Simulation summary

Calculations on FePtNi6 (space group Fm-3m) (-2% biaxial strain in the (111) plane) with MACE-MPA-0 (machine-learned potential) yield an E(ε) − E(0) of 13.96 meV/atom and a mean in-plane stress (negative in compression) of -10.00 GPa.
Calculations on zincblende boron nitride (+1% biaxial strain in the (001) plane) with GFN1-xTB (tight binding) yield an E(ε) − E(0) of 3.048 meV/atom and a mean in-plane stress (negative in compression) of 8.167 GPa.
With PBEsol+D3, we obtain for Cd5Se2Te3 (space group R3m, rhombohedral) (+1.12% shear strain between [1-100] and [11-20]) an E(ε) − E(0) of 0.165 meV/atom and a shear stress of 0.162 GPa.
Calculations on B2NP (space group R3m) (-2% biaxial strain in the (0001) plane) with GFN1-xTB (tight binding) yield an E(ε) − E(0) of 11.19 meV/atom and a mean in-plane stress (negative in compression) of -10.46 GPa.
With PET-OMat-S (machine-learned potential), we obtain for HfTa2NbN4 (space group P-6m2) (+1.2% biaxial strain in the (0001) plane) an E(ε) − E(0) of 5.914 meV/atom and a mean in-plane stress (negative in compression) of 7.066 GPa.
With PET-OMat-S (machine-learned potential), we obtain for SnSi2Ge3 (space group I-4m2, tetragonal) (+0.75% biaxial strain in the (001) plane) an E(ε) − E(0) of 0.862 meV/atom and a mean in-plane stress (negative in compression) of 0.742 GPa.
Calculations on TaVC2 (space group I4_1/amd, tetragonal) (-2% uniaxial strain along [100]) with PET-OMat-S (machine-learned potential) yield an E(ε) − E(0) of 7.339 meV/atom and a σ (uniaxial, tension positive) of -11.80 GPa.
Calculations on Hf3ZrO8 (space group P-42m) (-0.5% biaxial strain in the (001) plane) with DFT-PBEsol yield an E(ε) − E(0) of 1.165 meV/atom and a mean in-plane stress (negative in compression) of -3.064 GPa.
With DFT-PBEsol, we obtain for MoHfSi (space group Pnma, orthorhombic) (+4.5% biaxial strain in the (001) plane) an E(ε) − E(0) of 70.49 meV/atom and a mean in-plane stress (negative in compression) of 14.49 GPa.
Calculations on Pb3Ge3WO12 (space group R3) (+2% biaxial strain in the (0001) plane, other dimensions held) with PET-OMat-S (machine-learned potential) yield an E(ε) − E(0) of 2.408 meV/atom and a mean in-plane stress (negative in compression) of 0.954 GPa.
With PET-OMat-S (machine-learned potential), we obtain for γ-phosphorus(V) nitride (+2.4% biaxial strain in the (001) plane) an E(ε) − E(0) of 18.16 meV/atom and a mean in-plane stress (negative in compression) of 11.92 GPa.
Calculations on a nanosheet of Mo2SeS3 (+2.4% uniaxial strain along a shortest lattice vector) with DFT-PBEsol yield an E(ε) − E(0) of 6.006 meV/atom and a σ2D (uniaxial, tensile positive) of 2.785 N/m.
With PET-OMat-S (machine-learned potential), we obtain for Ni2Fe3 (space group C2/m, monoclinic) (-1.5% uniaxial strain along [001]) an E(ε) − E(0) of 2.476 meV/atom and a σ (uniaxial, tension positive) of -4.822 GPa.
Calculations on AlGa3P2As2 (space group Pm, monoclinic) (-1.6% biaxial strain in the (001) plane) with PET-OMAD-S+D3(BJ) (machine-learned potential) yield an E(ε) − E(0) of 5.278 meV/atom and a mean in-plane stress (negative in compression) of -2.583 GPa.
Calculations on 4H-carborundum (+1.2% biaxial strain in the (0001) plane) with EDIP (force field) yield an E(ε) − E(0) of 4.659 meV/atom and a mean in-plane stress (negative in compression) of 5.923 GPa.
Calculations on rutile zinc(II) fluoride (space group P4_2/mnm, tetragonal) (+0.75% shear strain between [001] and [100]) with PET-MAD-S 1.6+D3(BJ) (machine-learned potential) yield an E(ε) − E(0) of 0.076 meV/atom and a shear stress of 0.281 GPa.